At the r²SCAN level, Ti6InSn (P21/m) (2 + 2 superlattice) shows a density of 6.018 g/cm³, a mean nearest-neighbour distance of 2.836 Å, a unit cell dimension a of 5.270 Å, a b of 4.779 Å, a cell parameter along the c axis of 11.41 Å and a ∠(a, c) of the conventional cell of 90.04 degrees.
According to HSE06, orthorhombic Au2CaSrZn2 (Pmc21, #26) ((1+1) SL) has a formation energy of -0.56 eV atom⁻¹.